## V6IrSi in P-4m2, (212) surface
r2SCAN meta-GGA results
surface energy: 2.99 J/m²

## Hf2Mo2C3 in C2/m, (101) surface
r2SCAN meta-GGA results
surface energy: 2.22 J/m²

## (001)-oriented Hf8O15 surface in P1, triclinic
r2SCAN meta-GGA results
surface energy: 1.20 J/m²

## (121)-oriented Hg2GeSiP4 surface in I-4, tetragonal
r2SCAN meta-GGA results
surface energy: 0.71 J/m²

## SnGe in P63mc, (10-11) surface
r2SCAN meta-GGA results
surface energy: 0.90 J/m²

## CuInP4 in F222, (131) surface
r2SCAN meta-GGA results
remark: may be polar
surface energy: 0.77 J/m²

## CaCo2SiO6 in C2/m, (10-1) surface, no spin
r2SCAN+rVV10 results
surface energy: 1.39 J/m²

## (001)-oriented SiP surface in Pm, monoclinic
r2SCAN meta-GGA results
remark: may be polar
surface energy: 0.80 J/m²

## (0001)-oriented ScAs surface in P63/mmc, hexagonal
r2SCAN meta-GGA results
surface energy: 0.71 J/m²

## (02-21)-oriented YScO3 surface in R-3, rhombohedral
r2SCAN+rVV10 results
remark: perhaps lowered by a distortion
surface energy: 1.58 J/m²

## (110)-oriented BeGa2O4 surface in Pnma, orthorhombic
r2SCAN meta-GGA results
surface energy: 1.74 J/m²

## Na2MgSiS4 in C2/c, (10-1) surface
r2SCAN+rVV10 results
surface energy: 0.41 J/m²